According to transition-state theory on ωB97M-V//r2SCAN+rVV10, MoO2Cl2 adsorbed on a full inhibitor layer of 1,2,4-triazole (bound by triazole + NH2* → C2H2N3* + NH3; 3.4 per nm²), less one molecule per cell, on amorphous Si3N4 with 4.3 NH2 and 4.3 NH per nm² (1.16 nm² cell) (remark: not checked against measurements; one patch of a glass that a learned potential made; the slab has a lower form; with estimated vibrations) has an Ea(molecular desorption, 400 °C) in the Arrhenius rate law of 1.59 eV, a log10 of the first-order rate constant for molecular desorption in s⁻¹ at 250 °C of 2.8, a log10 of the first-order rate constant for molecular desorption in s⁻¹ at 400 °C of 6.2 and a log10 of the first-order rate constant for molecular desorption in s⁻¹ at 550 °C of 8.4.
At the transition-state theory on r2SCAN+rVV10 level, MoF6 adsorbed on a full inhibitor layer of aniline (bound by aniline → C6H6N* + ½ H2; 4.5 per nm²), less one molecule per cell, on bare TiN(100) slab (1.78 nm² supercell) (remark: not checked against measurements; it binds more strongly between the inhibitors; the adsorbed precursor is ionized, so this holds only at about one per cell; with estimated vibrations) shows an Ea(molecular desorption, 400 °C) in the Arrhenius rate law of 1.39 eV, a log10 of the prefactor of molecular desorption in s⁻¹ at 400 °C of 15.3, a log10 of the first-order rate constant for molecular desorption in s⁻¹ at 250 °C of 1.9, a log10 of the first-order rate constant for molecular desorption in s⁻¹ at 400 °C of 4.9 and a log10 of the first-order rate constant for molecular desorption in s⁻¹ at 550 °C of 6.8.
According to transition-state theory on r2SCAN+rVV10, Mo(C6H6)2 adsorbed on a full inhibitor layer of butanethiol (bound by BuSH → C4H9S* + ½ H2; 5.9 per nm²), less one molecule per cell, on bare Mo(110) surface (1.54 nm² supercell) (remark: not checked against measurements; a structure isn't fully relaxed; with estimated vibrations) has an Ea(molecular desorption, 250 °C) in the Arrhenius rate law of 0.43 eV, a log10 of the prefactor of molecular desorption in s⁻¹ at 250 °C of 16.4, a log10 of the first-order rate constant for molecular desorption in s⁻¹ at 150 °C of 11.3, a log10 of the first-order rate constant for molecular desorption in s⁻¹ at 250 °C of 12.3 and a log10 of the first-order rate constant for molecular desorption in s⁻¹ at 350 °C of 13.0.
According to transition-state theory on rev-vdW-DF2//r2SCAN+rVV10, RuO4 adsorbed on a full inhibitor layer of 1,3-dimethylimidazol-2-ylidene (bound by IMe → C5H7N2* + ½ H2; 3.8 per nm²) on bare Ru(0001) surface (1.57 nm² supercell) (remark: not checked against measurements; the adsorbed precursor is ionized, so this holds only at about one per cell; with estimated vibrations) has an Ea(molecular desorption, 250 °C) in the Arrhenius rate law of 1.78 eV, a log10 of the first-order rate constant for molecular desorption in s⁻¹ at 150 °C of -5.8, a log10 of the first-order rate constant for molecular desorption in s⁻¹ at 250 °C of -1.7 and a log10 of the first-order rate constant for molecular desorption in s⁻¹ at 350 °C of 1.0.
At the transition-state theory on ωB97M-V//r2SCAN+rVV10 level, (dimethylamino)trimethylsilane adsorbed on α-cristobalite SiO2(101) with 4.9 Q³ silanols per nm² (1.63 nm² supercell) (remark: not checked against measurements) shows an Ea(molecular desorption, 250 °C) in the Arrhenius rate law of 0.89 eV, a log10 of the first-order rate constant for molecular desorption in s⁻¹ at 150 °C of 7.5, a log10 of the first-order rate constant for molecular desorption in s⁻¹ at 250 °C of 9.5, a log10 of the first-order rate constant for molecular desorption in s⁻¹ at 350 °C of 10.9 and a log10 of the first-order rate constant for molecular desorption in s⁻¹ at 450 °C of 11.8.
According to transition-state theory on rev-vdW-DF2//r2SCAN+rVV10, (cyclopentadienyl)tris(dimethylamido)hafnium adsorbed on a full inhibitor layer of hexafluoroacetylacetone (enol) (bound by Hhfac → C5HO2F6* + ½ H2; 2.0 per nm²) on bare W(110) (1.48 nm² cell) (remark: not checked against measurements; with estimated vibrations) has an Ea(molecular desorption, 250 °C) in the Arrhenius rate law of 0.71 eV, a log10 of the first-order rate constant for molecular desorption in s⁻¹ at 150 °C of 10.7 and a log10 of the first-order rate constant for molecular desorption in s⁻¹ at 250 °C of 12.3.
At the transition-state theory on rev-vdW-DF2//r2SCAN+rVV10 level, bis(cyclopentadienyl)cobalt adsorbed on a-Al2O3 with an OH site density of 7.2 sites/nm² (1.11 nm² supercell) (remark: not checked against measurements; one patch of a glass that a learned potential made; the slab has a lower form) shows an Ea(molecular desorption, 250 °C) in the Arrhenius rate law of 0.66 eV, a log10 of the first-order rate constant for molecular desorption in s⁻¹ at 150 °C of 9.1, a log10 of the first-order rate constant for molecular desorption in s⁻¹ at 250 °C of 10.6, a log10 of the first-order rate constant for molecular desorption in s⁻¹ at 350 °C of 11.6 and a log10 of the first-order rate constant for molecular desorption in s⁻¹ at 450 °C of 12.3.
According to transition-state theory on r2SCAN+rVV10, HfCl4 adsorbed on Cu2O(100) with 5.6 bridging OH per nm² (a model of copper's native oxide) (1.43 nm² cell) (remark: not checked against measurements) has an Ea(molecular desorption, 250 °C) in the Arrhenius rate law of 1.71 eV, a log10 of the prefactor of molecular desorption in s⁻¹ at 250 °C of 17.1, a log10 of the first-order rate constant for molecular desorption in s⁻¹ at 150 °C of -3.2, a log10 of the first-order rate constant for molecular desorption in s⁻¹ at 250 °C of 0.7, a log10 of the first-order rate constant for molecular desorption in s⁻¹ at 350 °C of 3.3 and a log10 of the first-order rate constant for molecular desorption in s⁻¹ at 450 °C of 5.2.